Computed values

A Zn atom (with a share of the trapped electrons; neighbours O at 1.96, 2.03 and 2.05 Å; nearest metal In at 2.67 Å; 1.94 Å from the defect) at an O vacancy holding one H (charge -1; as H on metal; the missing O was bonded to 1 In, 1 Ga and 1 Zn; nearest metals In at 1.8 Å, Zn at 1.9 Å, Ga at 2.1 Å, In at 2.7 Å and In at 3.5 Å) in InGaZnO₄ (amorphous) was studied in LAK on r²SCAN geometries (remark: such values missed their lab check; a learned potential made the glass; it may ionize in a larger cell; metals trap two of the electrons, and in HSE06 such forms are almost never as stable as charge +1), where its ⁶⁷Zn quadrupole coupling C_Q (eQV_zz/h) equals 31.7 MHz and its EFG asymmetry parameter η equals 0.15.